[r2SCAN+rVV10] clean GaAs(110), surface As atom (bonded to 3 Ga, and to C of the adsorbate; 0.5 Å below the adsorbate-free surface's top heavy atom) beside intact adsorbed hexafluorobutadiene, surface concentration Γ = 0.74 nm⁻²: minimum bond distance r_min(As–Ga) = 2.44 Å, longest As-Ga bond distance = 2.49 Å, bond length between surface As and adsorbate C = 2.00 Å